## NbMoVCrC2 [P4mm]
AM05 results
calculated band gap Eg: 0.00 eV

## WZn3N4 [I-42m]
r2SCAN results
a-axis length: 4.623 Å
c-axis length: 9.129 Å
density: 7.421 g/cm³
average distance from each atom to its closest neighbor: 1.937 Å
minimum first-shell distance around N: 1.878 Å
longest N–X distance (X = first-shell neighbor): 2.047 Å

## CsCl-type rhodium aluminide, (110) biaxial strain, ε = -3%
HSE03 results
atomic volume: 12.6 A^3/atom

## Sn4S6TeSe [Pm]
r2SCAN+D3(BJ) results
electronic density of states near the Fermi level (within about 0.4 eV): 0.073 states/eV per atom
highest zone-center phonon frequency of the computed cell: 335.3 cm⁻¹
energy of mixing ΔE_mix (reference states: Sn2S3Se and Sn2S3Te, both in space group Pmn21): 2.527 meV per atom

## Mn3Co4Pb [I4/mmm]
PBEsol results
total magnetic moment per atom: 1.63 μ_B/atom

## TaNO [I41md]
CAM-B3LYP results
calculated band gap Eg: 5.46 eV
expt.: TaNO (P21/c): band gap 2.5 eV

## CdIr7 [Fm-3m], with the lattice vectors of Ir7In
PBEsol results
room-temperature resistivity: 10.5 uOhm cm

## Zr2N2O [I4/mmm]
PBEsol results
elastic modulus C33: 272.9 GPa
elastic modulus C44: 17.67 GPa
Poisson's ratio (Voigt–Reuss–Hill average): 0.386
polycrystalline longitudinal sound velocity: 6.967 km s⁻¹
aggregate shear-wave velocity VS: 3.007 km s⁻¹
Debye temperature derived from elastic moduli: 389.4 K

## Ga2RuCa [P4/mmm]
optB88-vdW results
atomic volume: 17.9 A^3/atom

## Li4NCl [R-3m], +1% biaxial strain in the (0001) plane, other dimensions held
GLLB-SC results
calculated minimum direct energy gap: 4.193 eV

## IrPS [P213], +3.6% uniaxial strain along [001]
r2SCAN+rVV10 results
calculated minimum direct energy gap: 2.482 eV

## Cu2AgSbTe4 [I-42m], (110) biaxial strain, ε = -0.75%
PBEsol results
atomic volume: 28.4 A^3/atom

## TaN2F4 [P-1], -3% uniaxial strain parallel to [001]
MVS results
electronic density of states near the Fermi level (within about 0.2 eV): 0.694 states/eV per atom

## RhNaRb2F6 [Fm-3m]
B1WC results
calculated band gap Eg: 4.04 eV

## Al2W3TaTi4 [P4mm]
MACE-MPA-0 (machine-learned potential) results
isotropic shear modulus μ (Hill approximation): 68.08 GPa
aggregate Young's modulus Y (VRH): 177.9 GPa
elastic modulus C11: 231.3 GPa
elastic modulus C12: 133.7 GPa
elastic modulus C13: 106.8 GPa
elastic modulus C33: 224.5 GPa

## InCdTi10 [C2/m], -2% uniaxial strain parallel to [100]
PBEsol results
electronic density of states near the Fermi level (within about 0.4 eV): 1.330 states/eV per atom
E(ε) − E(0): 1.257 meV per atom
σ (uniaxial, tension positive): -1.007 GPa